DFT results

Formula & Method & Shortest Al-Ru distance (adsorbate Al, surface Ru) [Å] & Nearest-neighbor distance from adsorbate Al to surface Al [Å] & Shortest O-Al distance (adsorbate O, surface Al) [Å] & Shortest O-Ru distance (adsorbate O, surface Ru) [Å] & Aluminum–oxygen bond length in the adsorbate [Å] \\
\hline
AlO(ads) on RuAl(110) with Al/Ru termination & rev-vdW-DF2 & 2.47 & 2.69 & 1.95 & 2.34 & 1.89 \\